First-principles data

[r2SCAN+rVV10] initially bare NiSi(010), in the setting Pnma, whose b is the shortest axis, after adsorbing 3.5 S per nm², 1.13 nm² cell (remark: a rebuilt layer, which a real surface needn't reach; from a provisional projection; the starting surface has a lower form): initial mean ICOHP of intact Ni–Si backbonds, surface Ni later bonded to 1 added S = -2.15 eV, final-state average ICOHP of the unbroken back bonds to Si of surface Ni atoms having 1 added S neighbors = -2.18 eV
[r2SCAN ΔSCF on r2SCAN+rVV10 geometries] clean (001)-oriented C54 TiSi2 surface, surface Ti atom (bonded to 8 Si, and to Cl of the adsorbate; 0.1 Å above the adsorbate-free surface's top heavy atom; one of 2 alike) beside intact adsorbed MoCl5, surface coverage 0.64 nm⁻² (remark: its lab check passed, but had no case like this; the thin slab distorts; the surface is metastable, as it has a lower form; at best metastable, as a reacted form is lower; may include a change of magnetic state): Ti 2p3/2 BE shift from the substrate signal = 0.36 eV, relaxation contribution to the Ti 2p3/2 chemical shift with respect to the substrate peak = -0.70 eV
[r2SCAN+rVV10] otherwise H-covered Ge(001)-2×1, with its top layer of Si, band of the rock of SiH2 bonded to two Ge (one mode per cell) at the reacting site before the step Cl* + H* → HCl(g) (with both atoms from the first of two neighbouring top atoms that aren't dimerised (SiH-Cl and SiH-H); each site atom also has an outer H), 2.6 nm² cell (remark: not checked against measurements): IR intensity per cell with the field normal to the surface = 0.0 km/mol
[r2SCAN+rVV10] zinc blende AlN co-doped with 8.33% Li and 16.7% Ti on the cation sites, σ = 0, single SQS configuration, Al36Ti8Li4N48: average Bader charge per Al atom = 2.49 e, average Bader charge per Li atom = 0.87 e, average Bader charge per Ti atom = 2.01 e, average Bader charge per N atom = -2.27 e
[r2SCAN on HSE06 geometries] HfZrO4 in Pc, No. 7, Ga incorporated on the Hf sublattice adjacent to Sc incorporated on the Hf sublattice (GaHf–ScHf), polar orthorhombic phase, Hf and Zr in alternate (001) planes, charge -1, spin 1/2, about C1 symmetry, nucleus: Sc with 7 O at 2.05 to 2.41 Å, part of the defect, 2.41 Å from the atom with the most spin (remark: transition-metal guests' couplings missed their lab check; this charge is never the stable one): ⁴⁵Sc isotropic hfc constant = -9.70 MHz, axial anisotropic part b of the scandium-45 hyperfine tensor (A∥ = a + 2b) = 0.72 MHz
[r2SCAN] amorphous In-Ga-O with In:Ga = 2:1, O atom (bonded to 3 In and 1 Ga; 3.26 Å from the defect) at an O vacancy (charge +2; the missing O was bonded to 2 In and 1 Ga; nearest metals Ga at 2.0 Å, In at 2.0 Å, In at 2.5 Å, In at 3.4 Å and In at 3.4 Å) (remark: not checked against measurements; a learned potential made the glass; without the cell's charged background, about 0.2 eV higher per unit of positive charge; with the core hole its sign may differ): initial-state contribution to the O 1s binding energy shift from the average over O atoms in the defect-free film = 0.37 eV, initial-state O 1s core-level binding energy shift relative to the same atom in the defect-free structure = 0.23 eV
[optB88-vdW//rev-vdW-DF2] reaction Ir(acac)(CO)2* → Ir(CH3C(O)CC(CH3)O)(CO)2* + H* on Ir(211) precovered with 5.5 H per nm², 1.82 nm² cell, acac: acetylacetonate (remark: the same calculation in rev-vdW-DF2 missed its lab check on clean surfaces' barriers; the barrier may be far too high, as the path may not begin at the reactant's lowest pose): TS energy vs. gas-phase reactant = -1.95 eV, transition-state destabilization relative to the clean surface, both energies referenced to the gas (positive = less stable) = 1.17 eV
[ωB97X-D3(BJ)] first-order saddle point on the gas-phase ligand-exchange pathway from BBr3 + Al(C2H5)3 to BBr2CH2CH3 + Al(C2H5)2Br, reaction path with 2S+1 = 1: interatomic distance R(Al-Br) of the incipient bond = 2.64 Å, Mayer bond order of the forming Al-Br bond = 0.33